First-principles data

| formula | symmetry | system | observed | functional | remark | result |
|---|---|---|---|---|---|---|
| In-Ga-Zn oxide (amorphous, 1:1:2 metal atomic ratio) | - | O atom (bonded to 1 In and 2 Zn; to 1 In and 3 Zn without the defect; 3.20 Å from the defect) at interstitial H (charge -1; as a hydroxyl; nearest metals Zn at 2.4 Å, Zn at 2.5 Å, Zn at 2.6 Å, In at 2.8 Å and Zn at 3.1 Å) | - | DFT-r2SCAN | not checked against measurements; a learned potential made the glass; it may ionize in a larger cell; metals trap two of the electrons, and in HSE06 such forms are almost never as stable as charge +1; without the cell's charged background, about 0.2 eV higher per unit of positive charge; with the core hole its sign may differ | initial-state O 1s binding energy relative to the average for oxygen in the defect-free film -1.00 eV; O 1s binding energy shift without final-state effects, relative to the same atom in the absence of the defect -0.75 eV |
| one Ag atom filling a single Ti vacancy 1.0 Å beneath the Si-terminated (111) facet of TiSi2 (C54) | - | axes chosen so that a < b < c | - | BEEF-vdW on rescaled rev-vdW-DF2 geometries | the same calculation in rev-vdW-DF2 missed its lab check on pure metals; the clean surface is partly reconstructed | substitution energy E_sub (Ag on the Ti site, elemental solid reference states) 2.40 eV; solute segregation energy (zero at the corresponding site 4.7 Å deep, negative where this site is more stable) -1.21 eV |
| amorphous In-Zn mixed oxide with a molar In-to-Zn ratio of 1:3 | - | O atom (neighbours Zn at 1.97 Å (which has 4 O), Zn at 2.00 Å (4 O), Zn at 2.02 Å (5 O), In at 2.11 Å (6 O)), quenched sample no. 1, free of defects, convolved with a 1 eV broadening function, energies calibrated on the observed peak of ZnO | - | LAK with a full core hole on r²SCAN geometries | such values missed their lab check; a learned potential made the glass | oxygen K-edge photoabsorption onset (defined by σ reaching 0.25 Mb) 531.92 eV; E_centroid (O K-edge XAS, 528–548 eV) 538.57 eV; location of the 1st of 3 maxima in the O K-edge absorption cross-section 534.2 eV; position of the 2nd of 3 oxygen K-edge absorption peaks 538.1 eV; O K-edge XANES peak position (peak 3 of 3) 544.2 eV |
| amorphous In-Ga-Zn oxide (In:Ga:Zn = 4:1:1) | - | O atom (bonded to 3 In and 1 Ga; 3.52 Å from the defect) at interstitial H (charge -1; as H on metal; nearest metals In at 1.9 Å, In at 2.2 Å, In at 2.5 Å, In at 2.6 Å and Zn at 3.2 Å) | - | HSE06 on r²SCAN geometries | such values missed their lab check; a learned potential made the glass; usually not the lowest form at this charge; includes a lasting rearrangement of the glass | oxygen-17 quadrupolar coupling C_Q 2.30 MHz |
| an isolated pair of neutral Mo and Au atoms | - | lowest electronic state found, relative to the separate atoms | - | scalar-relativistic r²SCAN | not checked against measurements | interaction energy ΔE_int at 2.4 Å -2.162 eV |
| one Ir atom adsorbed on clean p(2×2)-reconstructed Ge(100) with asymmetric dimers | - | surface reactions not excluded | - | DFT-PBEsol | the same calculation in r2SCAN+rVV10 missed its lab check; it reacts with the surface, and a lower structure may well be missing | energy required to remove the adatom from the surface to vacuum as a free atom 6.54 eV |
| polar orthorhombic ZrO2 with Ti substituting for 6.25% of the cations | - | zero pressure, single Zr30Ti2O64 SQS realization, lowest switching path found with all atoms free to move independently, 32 f.u. | - | DFT-r2SCAN | not checked against measurements; the saddle is unconfirmed | ferroelectric switching barrier 26.1 meV per formula unit |
| In-Ga-Zn oxide (amorphous, 4:2:3 metal atomic ratio) | - | In atom (neighbours O at 2.13, 2.14, 2.18, 2.20, 2.20 and 2.26 Å; nearest metal Ga at 3.04 Å; 3.17 Å from the defect) at interstitial H (charge +1; as a hydroxyl; nearest metals Ga at 2.4 Å, In at 2.7 Å, Ga at 2.8 Å, In at 2.8 Å and In at 2.8 Å) | - | r²SCAN ΔSCF | not checked against measurements; a learned potential made the glass; without the cell's charged background, about 0.2 eV higher per unit of positive charge | In 3d core-level binding energy shift relative to the In average in the defect-free film -0.42 eV |
| gas-phase dissociative ionization e⁻ + CuCp(N2) → Cu(N2) + Cp⁺ + 2 e⁻ | - | - | - | r²SCAN-D4//ωB97X-D3(BJ) | not checked against measurements; a ligand is only loosely held, with no true bond | thermodynamic threshold (T = 0 K) 12.00 eV |
| the aqueous cleavage of the Si-Si bond of Si(OH)F2-SiH3 (a cluster model of silicon) by HF | - | 3 further explicit waters, etchant at 1 mol/L, associative path | - | ωB97M-V/C-PCM//B3LYP-D4 | this method missed its lab check; the change with temperature is unreliable | log10 of the per-bond transition state theory rate in s⁻¹ at 80 °C in 1 M etchant -5.0 |
| hydroxylated α-Al2O3(0001), with 15.3 bridging OH per nm² | - | band of the O-H stretch of OH bonded to two Al (one mode per cell) at the reacting site after the step O-H* + MoOCl4 → O-MoOCl3* + HCl, 1.4 nm² cell | - | r²SCAN+rVV10 | such values missed their lab check in r2SCAN+rVV10; the product may have lower forms | ω_harm 3832 1/cm; Morse-corrected vibrational frequency 3644 1/cm; harmonic frequency with H replaced by D 2789 1/cm |
| the gas-phase ion-pair formation e⁻ + SeHF → SeH⁺ + F⁻ + e⁻ | - | - | - | ωB97M-V//ωB97X-D3(BJ) | not checked against measurements | thermodynamic threshold (T = 0 K) 9.70 eV |
| half-Heusler MgAuSn | #216 | - | - | RPBE | not checked against measurements | Fermi surface area (both spin channels included) 23.7 Å⁻²; ⟨vF⟩ 10.3 ×10⁵ m/s; Fermi-level DOS per atom 0.359 states/(eV atom) |
| amorphous Al2O3 on an amorphous SiO2 substrate | - | Al atom (bonded to 5 O at 1.70 to 2.14 Å; 0.1 Å into the amorphous Al2O3 from the interface) in a stack | - | HSE06 ΔSCF | atoms' shifts narrowly missed their lab check; one small model of the interface; the frozen core made Al's shifts 12% off in test molecules | Al 2p CLS vs. mean BE inside a-Al2O3 0.36 eV |
| alpha-Ga2O3 | R-3c | As on Ga's site, neutral, 1e20 defects/cm³ | - | r²SCAN + T-matrix and Boltzmann transport | this method missed its lab check | mean defect-induced phonon scattering rate at 1.5 THz 2.0 ns⁻¹; mean defect-induced phonon scattering rate at 2 THz 10 ns⁻¹; mean defect-induced phonon scattering rate at 3 THz 140 ns⁻¹; mean defect-induced phonon scattering rate at 4 THz 80 ns⁻¹; mean defect-induced phonon scattering rate at 6 THz 40 ns⁻¹; mean defect-induced phonon scattering rate at 8 THz 59 ns⁻¹ |
| the gas-phase reaction Zr(MeCp)(NMe2)3 → Zr(MeCp)H(NMe2)2 + MeN=CH2 | - | - | - | ωB97M-V//PBE0-D3(BJ) | not checked against measurements | enthalpy of reaction at 298 K 175.6 kJ/mol; Gibbs free energy change of the reaction at 298 K and 1 bar 126 kJ/mol; Gibbs free energy change of the reaction at 500 K and 1 bar 89 kJ/mol; Gibbs free energy change of the reaction at 700 K and 1 bar 53 kJ/mol |
| Ru(C2H4)F4 adsorbate on Ru(0001) | - | - | - | optB88-vdW//rev-vdW-DF2 | the same calculation in rev-vdW-DF2 missed its lab check; some starts fell apart, so it may be short-lived | formation energy ΔEf with respect to solid ruthenium and gaseous CH4, HF and H2 0.70 eV |
| GaN | P63mc | ordered alloy with Si on 1 of 8 N sites, wurtzite structure, neutral Ga8N7Si cell of symmetry P3m1, in tension along [0001], other stresses relaxed | - | DFT-r2SCAN | - | lateral strain in the [2-1-10] direction at 10% elongation -1.4 %; lateral strain in the [2-1-10] direction at 10.3% elongation -1.5 %; lateral strain in the [2-1-10] direction at 12.5% elongation -1.2 % |
| thermal ALD of RhSi on Si-terminated MnP-type RhSi(011) (b < a < c) using RhF6 followed by SiH3CH3 | - | doses: 10 Pa for 2 s then 100 Pa for 10 s, with 5 s purges | - | a mean-field microkinetic model on RPBE//rev-vdW-DF2 (worse than guessing on published processes) | this model missed its lab check; some by-products' volatility is assumed; saturation is unsure, as dense layers rebuild the surface; etching; that may be false, as this functional puts deposition too far uphill; the amount may depend on the film's assumed reach; etching may be this functional's error | net growth per cycle (GPC) of Rh at 400 °C -7.5 atoms/nm²; net growth per cycle (GPC) of Si at 400 °C -7.5 atoms/nm² |
| adsorbed CH3CHCH2 on Co/Si-terminated CoSi(100) | - | - | - | rev-vdW-DF2 | this method missed its lab check on binding energies | adsorption free energy in the harmonic approximation at 200 °C and 10 Pa -0.01 eV; adsorption free energy in the harmonic approximation at 300 °C and 10 Pa 0.25 eV; adsorption free energy in the harmonic approximation at 400 °C and 10 Pa 0.51 eV |
| clean Si(100)-p(2×2) buckled-dimer surface after addition of 5.1 F atoms per nm² | - | recoil ejection of F from the surface, F knocked outward at 0° to the surface normal, no atom higher, 1 F-Si bond to the substrate, 1.18 nm² supercell at 0 K | - | DFT-r2SCAN | this method missed its lab check on differences between elements' cohesive energies | unrelaxed removal energy of neutral F (all atoms fixed) 5.72 eV |
| 4H-SiC | P63mc | Ga on Si's site, in its lowest form at each charge | SiC (4H, P63mc): defect level above the valence band 290 meV (for Ga, acceptor, Hall effect) | DD-r²SCAN | not checked against measurements | acceptor ionization energy (-/0) 0.45 eV; pressure dependence of the (0/-1) level above EV, d(ET − EV)/dP 1 meV/GPa; pressure coefficient of the depth of the (0/-1) charge transition level below the conduction band edge 2 meV/GPa |
| substitutional Si_Hf defect at the (100) 180° domain wall of Pca2_1 Hf0.5Zr0.5O2 | - | with the tetragonal pattern reversed and the polar layers in register, cations ordered in planes that alternate along c, charge 0, defect at (0, 0, 0) of the non-polar parent's cell, one defect per 51 Å² of wall | - | r²SCAN on r²SCAN+rVV10 geometries | not checked against measurements; the defect partly reverses its neighbours; the wall doesn't stay at some places; the wall slides freely from some places | defect-to-DW binding energy (positive means attraction) 0.067 eV |
| CH2OH* → HCHO* + H* on the Mo/N-terminated β-Mo2N(001) surface | - | - | - | optB88-vdW//rev-vdW-DF2 | the same calculation in rev-vdW-DF2 missed its lab check; the program warned about an electronic state | activation energy from the adsorbed reactant 0.66 eV |